compound & case & functional & n-type N$_v$*K* at room temperature and a carrier density of 10²⁰ cm⁻³ & n-type power factor anisotropy at room temperature (best-axis peak over worst-axis value at the same doping) & complexity factor N$_v$*K* at a hole doping level of 10²⁰ cm⁻³ and T = 300 K & ratio of the maximum p-type power factor along the best axis to the worst-axis power factor at the same carrier concentration and 300 K \\
\hline
vacancy-ordered double perovskite Cs$_2$PtI$_6$ & temperature: 300, doping: 20 & r²SCAN & 2.6 & 1.0 & 2.0 & 1.0 \\